DFT results

| crystal | system | method | remark | result |
|---|---|---|---|---|
| crystalline Ga(acac)3 | hypothetical molecular crystal built by substitution into the Al analogue's structure, P21/c, 4 f.u. per primitive cell | rev-vdW-DF2 | - | d_avg(Ga–O) 1.981 Å; closest intermolecular O···H contact 2.29 Å; smallest intermolecular H–H separation 2.15 Å; closest intermolecular C···H contact 2.78 Å; closest intermolecular Ga···C contact 4.32 Å |
| amorphous Ga-Zn oxide (Ga:Zn = 1:5) | - | r2SCAN | a learned potential made the glass | mean Ga–O bond length, d(Ga–O) 1.863 Å; mean Zn–O bond length, d(Zn–O) 1.998 Å; average number of nearest neighbors per Ga atom 4.08; average number of nearest neighbors per Zn atom 4.05; average number of nearest neighbors per O atom 3.75 |
| solid Ga2(tBu)4(C2H6NO)2 (C2H6NO has SMILES CN(C)[O-]) | molecular crystal in the P-1 structure, primitive cell of 2 formula units | rev-vdW-DF2 | - | d_avg(Ga–O) 1.990 Å; d_avg(Ga–C) 2.044 Å; d_avg(Ga–N) 2.144 Å; closest intermolecular O···H contact 2.52 Å; smallest intermolecular H–H separation 2.24 Å; closest intermolecular C···H contact 2.91 Å |